DFT results

HfRh6Ga (P4/mmm) | MS0 (remark: doubtful: it includes the strain energy of another functional's geometry) | formation energy from the elements: -0.57 eV atom⁻¹
ordered Sc2Hf0.5Ti0.5Ir3 (C2/m) | AM05 (remark: doubtful: it includes the strain energy of another functional's geometry) | formation energy from the elements: -0.91 eV atom⁻¹
Zr2SnPtSe8 (P3m1) | r²SCAN+SOC (remark: doubtful: it includes the strain energy of another functional's geometry) | formation energy from the elements: -1.00 eV atom⁻¹
ordered W1.5Mo1.5AlC2 (P3m1) | HSE06 (remark: doubtful: it includes the strain energy of another functional's geometry) | formation energy from the elements: 0.07 eV atom⁻¹
Ta3Co2Rh3 (Cmmm) | PBEsol | formation energy from the elements: -0.35 eV atom⁻¹
Y2SeS2 (C2/c) | LDA | formation energy from the elements: -2.15 eV atom⁻¹
ordered In0.25Ga0.75N (P-4m2) | PBEsol | formation energy from the elements: -0.40 eV atom⁻¹
Mg2Zn4S5Te (P3) | PET-MAD-S 1.6 (machine-learned potential) | formation energy from the elements: -1.14 eV atom⁻¹
Mg2Zr3In3 (C222) | r²SCAN+SOC (remark: doubtful: it includes the strain energy of another functional's geometry) | formation energy from the elements: -0.15 eV atom⁻¹
WFeIrRh (I-4m2) | HSE06 | formation energy from the elements: -0.31 eV atom⁻¹
MoNi3 (P63/mmc) | RPA@PBEsol (remark: doubtful: it includes the strain energy of another functional's geometry) | formation energy from the elements: 0.00 eV atom⁻¹
FePb3SeTe3 (R3m) | PBEsol (remark: not the ground state) | formation energy from the elements: -0.17 eV atom⁻¹